DFT results

cubic CoRu3Ga4(110) surface (Im-3m)
functional: r2SCAN
E_surf: 1.77 J/m2

Sr2GeI2 (P21/m), (100) surface
functional: r2SCAN+rVV10
E_surf: 0.39 J/m2

orthorhombic TmFe4Si2(010) surface (Pnnm)
functional: r2SCAN
E_surf: 2.11 J/m2

NaLa2BiSeS (R3m), (11-20) surface
functional: r2SCAN+rVV10
E_surf: 0.77 J/m2

monoclinic Na2MgSiS4(010) surface (Pc)
functional: r2SCAN+rVV10
E_surf: 0.41 J/m2

orthorhombic HfTaPt4(010) surface (Amm2)
functional: r2SCAN
E_surf: 2.19 J/m2

Zn3Te2S (Cmc21), (100) surface
functional: r2SCAN
E_surf: 0.29 J/m2

tetragonal InGaTeO6(110) surface (P42nm)
functional: r2SCAN
E_surf: 1.20 J/m2